First-principles data

[DFT (r2SCAN)] CuNbNi2Ti (Ama2): atomic volume = 13.7 A^3/atom
[B3LYP] akimotoite (MgSiO3) (R-3): absorption edge at α = 10 μm⁻¹ = 9.121 eV, reflectance at 589 nm = 6.055 %, index of refraction at 589 nm = 1.653, imaginary part of the refractive index at 589 nm = 0.000, index of refraction at 193 nm = 1.759, imaginary part of the refractive index at 193 nm = 0.000 [expt.: MgSiO3 (clinoenstatite): refractive index = 1.654 (at 589 nm, single value for biaxial crystal)]
[hybrid DFT (HSE06)] Al2Cd3S5Se (R3): atomic volume = 25.0 A^3/atom
[TM] Ca3FeO8Ru (R3m): largest atomic spin magnetic moment = 0.952 Bohr magnetons